Simulation summary

rev-vdW-DF2 on r²SCAN+rVV10 geometries run on one He atom on free-standing monolayer h-BN with a four-atom hole (one N and its three neighbours) whose 6 rim atoms each carry one H (remark: r2SCAN+rVV10 missed its lab check on the few such cases measured) finished: energy of the physisorbed state relative to the separated adsorbate and surface = -0.021 eV
rev-vdW-DF2//r²SCAN+rVV10 run on clean AlN (101̄0), reaction GaCl(g) → GaCl* (adsorption of a growth species), 1.23 nm² supercell (remark: not checked against measurements) finished: energy of the adsorbed system relative to the separated surface and adsorbate = -2.41 eV